Simulation summary

Within DFT (PBEsol), substitutional Sn on the vanadium site (Sn<sub>V</sub>) in CV<sub>2</sub> (space group #164) (with 16.7% tin) (remark: doubtful: the average over energy may be far from the value at the Fermi level itself, and can even change the other way) is found to have a D(E) averaged from about 0.4 eV below to about 0.4 eV above E<sub>F</sub> of 0.577 states/eV per atom.
Al<sub>4</sub>TiGeO<sub>10</sub> (space group #38) was studied in DFT (PBEsol), where its enthalpy of formation equals -2.82 eV atom⁻¹.
A neutral Y vacancy (V<sub>Y</sub>) (14-fold site) in Y<sub>3</sub>AlN (space group #63) (cell size N<sub>atoms</sub> = 30) was studied in MS-PBEl, where its D(E) averaged from about 0.4 eV below to about 0.4 eV above E<sub>F</sub> equals 0.673 states/eV per atom.
A (001) slab of IrPTe (space group #61) (12.2 Å thick film) was studied in TASK, where its CBM depth below vacuum equals 3.87 eV.
A neutral Au vacancy (V<sub>Au</sub>) in ScAu<sub>4</sub> (space group #12) (supercell size: 30 atoms, chemical potential limit: Sc-rich) was studied in r2SCAN meta-GGA, where its E<sub>form</sub> equals 0.31 eV.
Hf4FeP (space group P4/mcc) was studied in r2SCAN meta-GGA, where its lattice parameter a equals 6.240 Å and its lattice constant c equals 5.549 Å.
A neutral Zr vacancy (Vac<sub>Zr</sub>) in ZrVO<sub>4</sub> (space group #13) (24-atom simulation cell, with respect to the elemental phases) was studied in DFT (PBEsol), where its E<sub>form</sub> equals 7.09 eV.
Within r2SCAN meta-GGA, CsRbKCdF<sub>5</sub> (space group #44) is found to have a mean separation ⟨d⟩ between rubidium and its 7 closest neighbors of 2.821 Å.
Within r²SCAN+rVV10, ScInTe<sub>3</sub> (space group #36) is found to have an enthalpy of formation of -0.92 eV atom⁻¹.
Substitutional Y on the La site (Y<sub>La</sub>) (next to 3 As and 3 Se) in La<sub>8</sub>As<sub>4</sub>PSe<sub>3</sub> (space group #166) (1 out of 16) was studied in optB88-vdW (remark: doubtful: it includes the strain energy of another functional's geometry), where its substitutional energy equals 0.24 eV.
Within DFT (PBEsol), a (100) slab of dicobalt nitride (space group #58) (10.6 Å thick film) is found to have a mean nearest-neighbor separation of 1.844 Å, a vertical distance between the film's topmost and bottommost nuclei of 9.573 Å and a shortest interatomic distance d<sub>min</sub> of 1.774 Å.
Within BEEF-vdW, a (100) slab of Ba<sub>2</sub>MgP<sub>2</sub> (space group #36) (8.9 Å thick film) (remark: doubtful: it includes the strain energy of another functional's geometry) is found to have a surface energy of 0.82 J m-2.
The (110) surface of Ti2CoGa (space group P4/mmm) (9.8 Å film) was studied in WC, where its D(E) averaged from about 0.2 eV below to about 0.2 eV above E<sub>F</sub> equals 1.078 states/eV per atom.
HfZrTi2S8 (space group P2/m) was studied in r²SCAN+D3(BJ), where its energy at which optical absorption first reaches 10 per micrometre equals 1.397 eV, its reflectance at 589 nm equals 43.06 %, its n at 589 nm equals 3.881, its k (589 nm) equals 1.854, its n at 193 nm equals 1.819 and its k (193 nm) equals 1.630.
Within DFT (PBEsol), Ni<sub>3</sub>AgC (space group #221) is found to have a theoretical density of 9.092 g/cm^3, a mean nearest-neighbor separation of 2.047 Å and a mean separation ⟨d⟩ between silver and its 12 closest neighbors of 2.674 Å.
A neutral Y vacancy (site 2 of 2) in Y2In3Al3N8 (space group P-4) (32-atom cell, from the pure elements) was studied in r2SCAN meta-GGA, where its E<sub>form</sub> equals 8.78 eV.
Within HISS, a (010) slab of CaBiO<sub>3</sub> (space group #14) (9.0 Å thick film) is found to have a theoretical bandgap of 2.40 eV.
Within DD-RSH-CAM, K2BaMo2O8 (space group R-3m) is found to have a theoretical maximum bandgap in the neighbourhood of the Fermi energy of 8.146 eV and a theoretical E<sub>LUMO</sub> − E<sub>HOMO</sub> of 8.146 eV.
Neutral antisite Sb on the Sn sublattice (Sb<sub>Sn</sub>) (next to 11 Ag and 1 Cu) in Ag<sub>11</sub>CuSn<sub>3</sub>Sb (space group #25) (cell size N<sub>atoms</sub> = 32) was studied in r2SCAN meta-GGA, where its D(E) averaged from about 0.4 eV below to about 0.4 eV above E<sub>F</sub> equals 0.247 states/eV per atom.
Within sX-LDA, a (100) slab of TaVO<sub>5</sub> (space group #85) (10.2 Å thick film) (remark: doubtful: the cell's symmetry or starting geometry may have kept it from a lower structure) is found to have a theoretical bandgap of 2.55 eV.
Mo<sub>2</sub>Co<sub>3</sub>RhCu<sub>2</sub> (space group #21) was studied in r2SCAN meta-GGA, where its cell volume per atom equals 12.2 Å³ per atom.
Within EAM (force field), Co3PdNi6 (space group P21/m) is found to have a G<sub>VRH</sub> of 66.46 GPa, a Hill-averaged Young's modulus of 176.4 GPa, a ν<sub>VRH</sub> of 0.328, a v<sub>L</sub> (polycrystal) of 5.297 km s⁻¹, a shear sound speed (polycrystalline) of 2.683 km s⁻¹ and a Debye temperature from elastic constants of 397.5 K.
CsCo<sub>2</sub>P<sub>2</sub> (space group #139) was studied in DFT (PBEsol), where its D(E) averaged from about 0.2 eV below to about 0.2 eV above E<sub>F</sub> equals 0.436 states/eV per atom.
Within MS-B86bl, Al<sub>5</sub>Ga<sub>3</sub>P<sub>4</sub>As<sub>4</sub> (space group #8) (remark: doubtful: it includes the strain energy of another functional's geometry) is found to have a Ga<sub>2</sub>PAs–Al<sub>2</sub>PAs mixing energy (P21/m endmembers as reference) of -9.272 meV per atom.